First-principles data

formula & space group & theory & result \\
\hline
Sn3Te4 & R-3m & vdW-DF3-opt2 & enthalpy of formation -0.23 eV/atom \\
SrIn$_5$ & #191 & r2SCAN & D$_{calc}$ 6.59 g/cm³; E$_{hull}$ (compound itself excluded from the hull) 42 meV atom⁻¹; cohesive energy 2.60 eV/atom; Fermi-level density of states 0.47 per eV per atom \\
AsTe & #225 & PBEsol with the coupling to phonons & electronic specific heat coefficient γ 4.42 mJ/(mol K²) \\
Fe3Pd8 & C2/m & phonons alone in PBEsol, with the spins held in order, at 300 K & phonon-limited electron MFP at 300 K 56.0 nm; phonon contribution to the electrical resistivity at 300 K 4.21 μΩ·cm \\
ordered In$_{0.75}$Ga$_{1.25}$O$_3$ & #230 & r2SCAN & enthalpy of formation -1.96 eV/atom \\
platinum sesquisulfide & #166 & r2SCAN+rVV10 & D$_{calc}$ 8.97 g/cm³; E$_{hull}$ (compound itself excluded from the hull) 79 meV atom⁻¹; cohesive energy 4.66 eV/atom; Fermi-level density of states 0.21 per eV per atom \\
KH$_2$PO$_3$S & #8 & HSE06+D3 & magnetic moment per atom 0.00 μB per atom \\
L21 ScPd$_2$Al & - & r2SCAN & D$_{calc}$ 7.37 g/cm³; E$_{hull}$ (compound itself excluded from the hull) -36 meV atom⁻¹; Fermi-level density of states 0.47 per eV per atom \\